| Formula | Symmetry | Method | Result | measured |
|---|---|---|---|---|
| Ti8Al2N7 | R-3m | r2SCAN | energy of formation -1.7 eV/atom | - |
| Cu2O | Pn-3m | r2SCAN+U+rVV10 | density 6.20 g/cm³ | density 6.1047 g/cm³ (cuprite, X-ray) |